DFT results

BaCdSiTe4 in P4/nbm, Ta on Si's site; the study of a defect in HSE06 (in r²SCAN+rVV10's lattice); HSE06 tantalum donor ionization energy 0.83 eV; deepest defect level from the nearest band edge (HSE06) 0.83 eV